- Ti2ZnN (titanium zinc nitride) [#63]: r²SCAN ΔHf -1.18 eV/atom
- hafnium digermanide (HfGe2) [#180]: r2SCAN+rVV10 calculated band gap 0.00 eV; vs lab value: HfGe2 (Cmcm): band gap = 0 eV (a metal, no gap)